First-principles data

* In-Zn-O in the amorphous phase (In:Zn at. ratio 2:1), O atom (bonded to 2 In and 2 Zn; 2.81 Å from the defect) at two interstitial H from a split H2 (charge 0; as one H on metal and a hydroxyl; the metals nearest to either H are Zn at 1.7 Å, In at 2.1 Å, In at 2.6 Å, In at 2.8 Å and In at 2.9 Å): DFT-r2SCAN (remark: not checked against measurements; a learned potential made the glass; with the core hole its sign may differ) initial-state O 1s binding energy relative to the average for oxygen in the defect-free film -0.04 eV, initial-state ΔBE(O 1s) vs. the same atom without the defect -0.08 eV
* HfZrO4 (Pc), Mn on Hf's site, polar orthorhombic phase, Hf and Zr in alternate (001) planes, charge 0, spin 3/2, about C1 symmetry, nucleus: O with 1 Mn at 2.00 Å, 1 Hf at 2.13 Å and 2 Zr at 2.13 to 2.31 Å, 2.0 Å from the atom with the most spin: PBEsol on HSE06 geometries ¹⁷O isotropic hyperfine coupling constant 0.19 MHz, anisotropic part b of the ¹⁷O hyperfine interaction (A∥ = a_iso + 2b) 1.75 MHz, CQ(¹⁷O) -2.63 MHz, integrated spin magnetization in the atom's Voronoi volume -0.013 electrons
* antipolar o-Hf₀.₅Zr₀.₅O₂ (Pbca) with 6.25% Na cation substitution compensated by 4.69% vacancies on the O sublattice, cell and ions relaxed to zero stress, single Hf₁₅Zr₁₅Na₂O₆₁ SQS cell: DFT-r2SCAN (remark: not checked against measurements) energy relative to the polar orthorhombic Pca2_1 phase -24.5 meV per formula unit
* GaF3(01-12) with one added GaF3 unit, ligand transfer F* + SiCl2(CH3)2 → Cl* + SiFCl(CH3)2, which hands Cl to the added Ga atom (originally bonded to 6 F), 2.01 nm² cell: RPBE//r²SCAN+rVV10 (remark: not checked against measurements; the product has a lower form) reaction energy from the most strongly bound state found to the separated products 0.17 eV
* Si vacancy plus 3 H atoms near the interface of Si₂N₂O on an Si(001) substrate, 3.5 Å from interface 1 on the Si side: DFT-HSE06 (remark: one site in one model; a broken-symmetry spin state) M_tot (spin) for charge state +1 0.00 μ_B, Hirshfeld spin moment of the Si atom carrying the most spin, charge state +1 -0.52 μ_B
* reaction NiCp(NO)* → Ni(Cp)* + NO* on Si-terminated NiSi2(111) precovered with 5.2 I per nm², 1.15 nm² surface supercell: optB88-vdW//rev-vdW-DF2 (remark: the same calculation in rev-vdW-DF2 missed its lab check on clean surfaces' barriers) saddle-point energy with respect to the gaseous reactant -0.34 eV
* cubic diamond (C), substitutional Na impurity, charge 0, spin 3/2, about Td symmetry, nucleus: C with 4 C at 1.48 to 1.55 Å, 1.48 Å from the atom with the most spin, mean of 12 alike: DD-PBE0 on HSE06 geometries ¹³C Fermi contact term a -6.84 MHz, b(¹³C) (where A∥ = a + 2b) 0.54 MHz, integrated spin magnetization in the atom's Voronoi volume 0.000 electrons
* rock-salt TaC (Fm-3m), Ni on Ta's site: DFT-PBEsol (remark: not checked against measurements) trace of the relaxation volume tensor -0.6 Å^3, dE_f/dε for biaxial strain in the (001) plane, tension positive 23 meV/%, strain derivative of the defect formation energy under uniaxial tension along [100] 10 meV/%
* Si₃N₄(0001) (β phase) covered by NH₂ at 6.0 per nm² and NH at 6.0 per nm², etch step (*N)2(*NH)Si(NH2) + HBr(g) → (*N)2(*NH)SiBr + NH3(g) (HBr replacing NH2), surface unit cell of 1.50 nm²: HSE06-D3(BJ)//r²SCAN+rVV10 (remark: r2SCAN+rVV10 missed its lab check on barriers; a higher saddle may lie on the way; the saddle covers only a later part of the step) barrier height measured from the adsorbed state 1.99 eV
* rhombohedral GeTe (R3m, No. 160), polar rhombohedral structure, uniaxial tension along [21̄1̄0], other stresses relaxed: DFT-PBEsol (remark: past the first instability in r2SCAN) tensile stress (true) at 5% extension 3.71 GPa, tensile stress (true) at 7.5% extension 5.23 GPa, tensile stress (true) at 10% extension 6.65 GPa, tensile stress (true) at 12.5% extension 7.70 GPa, tensile stress (true) at 15% extension 8.45 GPa, tensile stress (true) at 17.5% extension 8.73 GPa
* MoOCl₄···CH₃CH₂OH precursor complex on the gas-phase protolysis pathway to MoO(CH₃CH₂O)Cl₃ + HCl, in the singlet electronic state: r²SCAN-D4//ωB97X-D3(BJ) (remark: not checked against measurements) ΔH(298 K) relative to separated reactants -65.4 kJ mol⁻¹
* hexagonal WC (P6̄m2, No. 187), WC-type, [0001] tension under a constant hydrostatic pressure of 8 GPa, other stress components relaxed, stress and strain relative to the hydrostatic state: DFT-PBEsol (remark: past the first instability in r2SCAN) tensile stress (true) at 15% extension 96.5 GPa, tensile stress (true) at 17.5% extension 104.6 GPa, tensile stress (true) at 20% extension 110.0 GPa, tensile stress (true) at 22.5% extension 113.2 GPa, tensile stress (true) at 25% extension 115.1 GPa, tensile stress (true) at 27.5% extension 116.4 GPa
* In-Zn-O in the amorphous phase (In:Zn at. ratio 1:5), Zn atom (bonded to 4 O; 3.52 Å from the defect) at an O vacancy (charge 0; the missing O was bonded to 1 In and 3 Zn; nearest metals In at 2.1 Å, Zn at 2.2 Å, Zn at 2.5 Å, Zn at 2.7 Å and Zn at 3.1 Å): DFT-r2SCAN (remark: such values missed their lab check; a learned potential made the glass; it may ionize in a larger cell) nuclear quadrupole coupling constant C_Q of ⁶⁷Zn 13.7 MHz, asymmetry parameter η of the electric field gradient tensor 0.26
* a free-standing (201) film of 8 cation layers cut from antipolar orthorhombic (Pbca) HfO2, indexed on a 10.0 × 5.2 × 5.0 Å cell, with 6 H2O taken up on each face per 74 Å² cell: r²SCAN+rVV10 (remark: not checked against measurements; some molecules are loosely bound and turn easily; sensitive to the arrangement of H; the k-mesh can miss a band edge) ionization energy averaged over both surfaces 6.65 eV, EA (average of both surfaces) 1.83 eV, computed band gap Eg (counting any surface states) 4.82 eV
* an O vacancy in amorphous In-Hf-Zn oxide (In:Hf:Zn = 3:1:2), mean over sites, Fermi level at the conduction band minimum, against ½O2: DFT-HSE06 (remark: a learned potential made the glass; not checked against measurements) energy required to form the defect in charge state +2 3.12 eV
* a shorted capacitor of wurtzite Zn0.67Mg0.33O (0001) between Au(111) electrodes, 8 cation planes thick, ordered alloy with zigzag chains of the rarer cation, fcc Au strained to fit the film, abrupt single-domain model, at the interface that the polarization points away from: r²SCAN+rVV10 (remark: not checked against measurements; an electrode reconstructed) distance along the interface normal from the film's last cations to the 1st electrode layer 2.83 Å, first-layer buckling of the electrode 0.21 Å, areal Bader charge density of the nearer half of the electrode 2.08 e/nm², average Bader charge of the film's outermost O atoms -1.27 e, Δz_max of the film's O beyond its outermost cations 0.56 Å
* Rh(hfac)(CO)₂* → Rh(CO)₂* + hfac* on the Rh(100) surface, hfac: hexafluoroacetylacetonate: r²SCAN+rVV10//rev-vdW-DF2 (remark: this method puts whole depositions too far uphill) energy of reaction with all species adsorbed separately 0.18 eV
* the reaction Hf(cyclo[CCHCHCHCH])(Cp)* → Hf(Cp)* + cyclo[CCHCHCHCH]* on Si-terminated HfSi(210) (axes b < c < a): harmonic transition-state theory on optB88-vdW//rev-vdW-DF2 (remark: the same calculation in rev-vdW-DF2 missed its lab check on barriers) base-10 logarithm of the forward reaction rate constant in s⁻¹ at 200 °C 3.0, base-10 logarithm of the forward reaction rate constant in s⁻¹ at 300 °C 4.7, base-10 logarithm of the forward reaction rate constant in s⁻¹ at 400 °C 5.9, common logarithm of the rate constant of the back reaction in s⁻¹ per site, at 300 °C and unit coverages 7.4
* otherwise H-covered Si(110), band of the bend of SiH bonded to three Si (4 modes per cell) beside the reacting site before the step SiH3Cl(g) → SiH3* + Cl* (at two bonded surface atoms (bare Si and bare Si)), 1.3 nm² cell: DFT-PBEsol (remark: not checked against measurements; rough, from few k-points) sum of the two in-plane components of the infrared intensity per cell 1100 km/mol
* *CH₃NHC → *CH₂NHC + *H on the Co/Si-terminated CoSi₂(110) facet: optB88-vdW//rev-vdW-DF2 (remark: not checked against measurements) energy of reaction with all species adsorbed separately 0.29 eV
* reaction Ti(N(CH3)2)2Cl2* → Ti(CH3NCH2)(N(CH3)2)Cl2* + H* on Al-terminated γ-TiAl(110) precovered with 3.7 N(CH3)2 per nm², 1.37 nm² surface supercell: optB88-vdW//rev-vdW-DF2 (remark: the same calculation in rev-vdW-DF2 missed its lab check on clean surfaces' barriers; the program warned about an electronic state; no saddle was found on the path; it binds differently on the clean surface) difference in the proposed energy profile's maximum, precovered minus clean surface, with the gas phase as energy zero 1.77 eV
* wurtzite ZnO (P63mc), Cu on Zn's site next to Li on Zn's site, charge 0, spin 1, about Cs symmetry, nucleus: O with 1 Cu at 1.85 Å, 2 Zn at 1.97 Å and 1 Li at 2.17 Å, 1.85 Å from the atom with the most spin: DD-PBE0 on HSE06 geometries ¹⁷O isotropic hyperfine coupling constant -17.3 MHz, anisotropic part b of the ¹⁷O hyperfine interaction (A∥ = a_iso + 2b) -21.6 MHz, CQ(¹⁷O) -4.93 MHz, integrated spin magnetization in the atom's Voronoi volume 0.313 electrons
* AlMe2(OiPr) adsorbed on hydroxylated bixbyite In2O3(111), with 3.4 bridging OH per nm², molecular adsorption, coverage 0.56 nm⁻²: r²SCAN+rVV10 substrate deformation energy E_def,sub 0.54 eV, energy cost of distorting the adsorbate from its free geometry to its adsorbed geometry 1.07 eV, interaction energy of the strained adsorbate and surface in the distortion/interaction analysis -4.69 eV, non-local van der Waals contribution to the adsorption energy -0.63 eV
* tetragonal HfSiO₄ (I4₁/amd, No. 141), Ni at an interstitial site: DFT-HSE06 (remark: a lower state may be missing; a charge may not be stable; a further charge may be stable; this method missed its lab check) most positive stable charge 3 e
* Ru interstitial in a-Ge₂As₃Se₅, mean over the most stable site of each cell: HSE06 on r²SCAN geometries (remark: not checked against measurements; a learned potential made the glass; the guest binds to a flaw of the glass in some cells) double donor level (+2/+1) above Ev 0.18 eV, donor level (+1/0) above Ev 0.50 eV, acceptor level (0/-1) above Ev 1.27 eV
* GaN, defect pair of a Li substitutional on Ga and H at an interstitial site, charge 0, spin 1/2, about Cs symmetry, nucleus: Li with 4 N at 1.89 to 2.39 Å, 1 H at 1.90 Å and 3 Ga at 2.59 to 2.69 Å, part of the defect, 2.12 Å from the atom with the most spin: r²SCAN on HSE06 geometries isotropic hyperfine constant a(⁷Li) -6.60 MHz, lithium-7 axial hyperfine parameter (A∥ − a_iso)/2 3.23 MHz, e²qQ/h for ⁷Li 0.41 MHz, integrated spin magnetization in the atom's Voronoi volume 0.025 electrons
* (111)A-oriented InP with a clean 2×2 surface, reaction As4(g) → As4* (adsorption of a growth species), surface cell area 1.80 nm²: r²SCAN+rVV10 (remark: not checked against measurements) adsorption energy E_ads (negative if bound) -0.67 eV
* gas-phase reaction ZrF(OMe)3 → ZrF(OMe)2 + OMe: a collision-limit estimate on ωB97M-V//PBE0-D3(BJ) (remark: not checked against measurements) upper-limit estimate of log10(k∞ / s⁻¹) at T = 200 °C -32.6, upper-limit estimate of log10(k∞ / s⁻¹) at T = 300 °C -23.4, upper-limit estimate of log10(k∞ / s⁻¹) at T = 400 °C -17.0
* •N≡Si2Ga dangling bond with an added H, near the interface of Si₃N₄ on polar-face Al₀.₂₅Ga₀.₇₅N, 1.4 Å into the a-Si₃N₄ layer from interface 1 with the (0001) metal face of Al₀.₂₅Ga₀.₇₅N: HISS (remark: one site in one model; shallow levels aren't counted; a lower structure may be missing; the defect moves or rebonds away from this site; the carrier is trapped on other atoms nearby) q(EF = E_VBM), Al₀.₂₅Ga₀.₇₅N 2 e, q (EF at Al₀.₂₅Ga₀.₇₅N CBM) 0.00 e
* Al replacing Si at the (114)[11̄0] STGB in C11b WSi₂, one solute per 0.82 nm² of boundary area: DFT-r2SCAN (remark: not checked against measurements) E_seg,min (from a substitutional site in bulk WSi₂, negative if bound) 0.05 eV
* antiferrodistortive TiSrO₃, Tc substitutional on Ti, total spin moment of 2 μB in the +1 charge state and 3 μB in the 0 charge state: DD-r²SCAN (remark: depends on the cell's size; may include a distortion of the host itself) generalised configuration coordinate offset ΔQ between the +1 and 0 charge states 1.67 amu^½ Å, largest single-atom relaxation between charge states +1 and 0 0.09 Å
* oxygen vacancy in amorphous tin–zinc oxide (Sn:Zn atomic ratio 2:1), 12 electron-trapping sites sampled, Fermi level at the CBM: DFT-r2SCAN (remark: a learned potential made the glass; not checked against measurements) fraction of sites with stable charge state +2 92 %, fraction of sites with stable charge state 0 8 %